Calculated properties

compound, space group, theory, result
Li2MgZnAs2, P-4m2, PET-OMAD-S (machine-learned potential), elastic constant C44 9.04 GPa; Poisson's ratio (Hill average) 0.308; longitudinal speed of sound in a polycrystal 4.014 km/s; transverse speed of sound in a polycrystal 2.114 km/s; elastic Debye temperature 267.4 K
trigonal Hf2Sn3S10, "P-3m1, no. 164", MACE-MPA-0+D3(BJ) (machine-learned potential), elastic constant C44 11.87 GPa; Poisson's ratio (Hill average) 0.246
rhombohedral V2GaC, "R-3m, no. 166", PET-MAD-S 1.6 (machine-learned potential), elastic constant C44 104.3 GPa; Poisson's ratio (Hill average) 0.219; longitudinal speed of sound in a polycrystal 6.689 km/s; transverse speed of sound in a polycrystal 4.013 km/s; elastic Debye temperature 579.4 K
tetragonal Ag2CuIn, "P4/mmm, no. 123", PET-OMAD-S (machine-learned potential), elastic constant C44 36.86 GPa; Poisson's ratio (Hill average) 0.385
tetragonal MgBePb2P4, "I-4, no. 82", PET-OMAD-S (machine-learned potential), elastic constant C44 36.54 GPa; Poisson's ratio (Hill average) 0.301; longitudinal speed of sound in a polycrystal 4.316 km/s; transverse speed of sound in a polycrystal 2.301 km/s; elastic Debye temperature 268.5 K
tetragonal K2Sr2AsP, "P-4m2, no. 115", PET-OMat-S (machine-learned potential), elastic constant C44 9.02 GPa; Poisson's ratio (Hill average) 0.293; longitudinal speed of sound in a polycrystal 3.856 km/s; transverse speed of sound in a polycrystal 2.085 km/s; elastic Debye temperature 210.7 K
tetragonal Cd3WN4, "I-42m, no. 121", PET-MAD-S 1.6 (machine-learned potential), elastic constant C44 50.31 GPa; Poisson's ratio (Hill average) 0.352; longitudinal speed of sound in a polycrystal 4.717 km/s; transverse speed of sound in a polycrystal 2.252 km/s; elastic Debye temperature 303.6 K
tetragonal SrFeCoP2, "I-4m2, no. 119", MACE-MPA-0 (machine-learned potential), elastic constant C44 35.30 GPa; Poisson's ratio (Hill average) 0.287; longitudinal speed of sound in a polycrystal 5.365 km/s; transverse speed of sound in a polycrystal 2.932 km/s; elastic Debye temperature 382.8 K